Ag₃BiTe₄ (I-42m, No. 121)
functional: vdW-DF-cx
theoretical band gap: 0.00 eV

NbCo₄Al₅ (P4/mmm, No. 123)
functional: DFT-PBEsol
remark: without LO-TO splitting
highest zone-center phonon: 411 cm-1